DFT results

## Sc4HfRu (P4/mmm, no. 123), (1 1 0) surface plane, 9.0 Å thin film
DFT (PBEsol) results
vacuum work function: 3.50 eV